Task: estimate the PET-MAD-S 1.6 (machine-learned potential) result for rhombohedral TaNb2N3 in No. 155.
Answer: ΔH_f -1.37 eV atom⁻¹

Task: estimate the SCAN result for rhombohedral cesium germanium tribromide (remark: doubtful: it includes the strain energy of another functional's geometry).
Answer: ΔH_f -1.36 eV atom⁻¹

Task: estimate the LDA result for a two-dimensional structure of monoclinic HfSnS2Se2 in No. 10 (1 monolayer) (remark: doubtful: it includes the strain energy of another functional's geometry).
Answer: ΔH_f -0.84 eV atom⁻¹

Task: estimate the r²SCAN+D4 result for a two-dimensional structure of 2H beta-gallium selenide (1 monolayer) (remark: doubtful: it includes the strain energy of another functional's geometry).
Answer: ΔH_f -0.63 eV atom⁻¹

Q: What does MS2 give for rhombohedral Sn2GeSe6 in No. 148 (remark: doubtful: it includes the strain energy of another functional's geometry)?
A: The ΔH_f is -0.30 eV atom⁻¹.

Task: estimate the LDA result for a two-dimensional structure of orthorhombic Ge2SeTe in No. 26 (1 monolayer) (remark: doubtful: it includes the strain energy of another functional's geometry).
Answer: ΔH_f 0.01 eV atom⁻¹

Task: estimate the r²SCAN+D3(BJ) result for monoclinic AgAlSb4O12 in No. 10 (remark: doubtful: it includes the strain energy of another functional's geometry).
Answer: ΔH_f -1.63 eV atom⁻¹

Task: estimate the LDA result for CuS2 in Pa-3.
Answer: ΔH_f -0.30 eV atom⁻¹